Computed values

[RPBE on rescaled PBEsol geometries] CoAl (Pm-3m), free-standing 1.2 nm thick (110) film, 6 atomic layers, with 8.9 H atoms/nm² adsorbed in an ordered layer on the top face (remark: not checked against measurements): adsorption energy per H atom relative to ½ H₂ (negative = bound, no ZPE) = -0.52 eV
[DFT-r2SCAN] CoSi (P213), free-standing 1.1 nm thick (100) film, 20 atomic layers, both faces Co/Si-terminated and cut 0.87 Å above the next Co/Si layer, with 5.2 H atoms/nm² adsorbed in an ordered layer on the top face (remark: not checked against measurements; magnetic here, unlike the bulk, perhaps spuriously): adsorption energy per H atom relative to ½ H₂ (negative = bound, no ZPE) = -0.34 eV
[PBEsol on rescaled r2SCAN geometries] CoSi2 (Fm-3m), free-standing 1.23 nm thick (111) film, 12 atomic layers, both faces Si-terminated and cut 0.77 Å above the next Co layer, with 8.2 H atoms/nm² adsorbed in an ordered layer on the top face (remark: not checked against measurements): adsorption energy per H atom relative to ½ H₂ (negative = bound, no ZPE) = -0.41 eV
[DFT-r2SCAN] Mo (Im3̄m), free-standing 0.67 nm thick (110) film, 3 layers of atoms, upper face decorated with ordered hydrogen adatoms at an areal density of 7.1 nm⁻² (remark: not checked against measurements): adsorption energy per H atom relative to ½ H₂ (negative = bound, no ZPE) = -0.88 eV
[RPBE on rescaled r2SCAN geometries] NiSi (Pnma), free-standing 1.17 nm thick (010) film, 7 atomic layers, with 3.5 H atoms/nm² adsorbed in an ordered layer on the top face (remark: not checked against measurements): adsorption energy per H atom relative to ½ H₂ (negative = bound, no ZPE) = -0.36 eV
[DFT-r2SCAN] Al₂Cu (I4/mcm), free-standing 0.75 nm thick (101) film, 12-atomic-layer slab, Al-terminated on both sides, unrelaxed spacing of 0.34 Å to the subsurface Cu layer, ordered H adlayer of 4.3 atoms/nm² on the top surface (remark: not checked against measurements): adsorption energy per H atom relative to ½ H₂ (negative = bound, no ZPE) = -0.40 eV
[DFT-r2SCAN] MoSi₂ (I4/mmm), free-standing 0.78 nm thick (001) film, 6-atomic-layer slab, Si-terminated on both sides, unrelaxed spacing of 1.29 Å to the subsurface Mo layer, ordered H adlayer of 9.7 atoms/nm² on the top surface (remark: not checked against measurements): adsorption energy per H atom relative to ½ H₂ (negative = bound, no ZPE) = -0.59 eV
[PBEsol on rescaled r2SCAN geometries] AlRu (Pm3̄m), free-standing 1.05 nm thick (110) film, 5 layers of atoms, upper face decorated with ordered hydrogen adatoms at an areal density of 7.9 nm⁻² (remark: not checked against measurements): adsorption energy per H atom relative to ½ H₂ (negative = bound, no ZPE) = -0.94 eV
[PBEsol on rescaled r2SCAN geometries] Cu (Fm-3m), free-standing 0.76 nm thick (110) film, 6 atomic layers, with 5.5 H atoms/nm² adsorbed in an ordered layer on the top face (remark: not checked against measurements): adsorption energy per H atom relative to ½ H₂ (negative = bound, no ZPE) = -0.34 eV
[PBEsol on rescaled r2SCAN geometries] NbAs (I4₁md), free-standing 0.59 nm thick (001) film, asymmetric slab of 4 atomic layers, ordered H adlayer (8.3 atoms/nm²) on the Nb-terminated top surface (remark: not checked against measurements): adsorption energy per H atom relative to ½ H₂ (negative = bound, no ZPE) = -0.91 eV